| compound | symmetry | functional | computed energy band gap [eV] |
|---|---|---|---|
| VNiSi3 | Cmmm | hybrid DFT (HSE06) | 0.00 |